Computed values

Ag3CuBa6 (P21/m, No. 11) by r²SCAN => saturation magnetisation μ_0M_s 0.016 T, spin polarization P at the Fermi energy -11 %
PaCeBa2N4 (P2/m, No. 10) by r²SCAN => saturation magnetisation μ_0M_s 0.024 T, spin polarization P at the Fermi energy 40 %
SnGaY4 (C2/c, No. 15) by r²SCAN => saturation magnetisation μ_0M_s 0.13 T, spin polarization P at the Fermi energy 52 %
HfTi4S8 (R-3m) by r²SCAN => saturation magnetisation μ_0M_s 0.042 T, spin polarization P at the Fermi energy 29 %
Cr2GaSe4 (Fd-3m, No. 227) by r²SCAN => saturation magnetisation μ_0M_s 0.52 T, spin polarization P at the Fermi energy 70 %
VTl2RbCl6 (R-3, No. 148) by r2SCAN+U+rVV10 => saturation magnetisation μ_0M_s 0.080 T
Sc2Y2Si2O (I4/mmm, No. 139) by r²SCAN => saturation magnetisation μ_0M_s 0.14 T, spin polarization P at the Fermi energy 26 %
RhBa3NaO6 (R-3c, No. 167) by r²SCAN => saturation magnetisation μ_0M_s 0.13 T, spin polarization P at the Fermi energy -100 %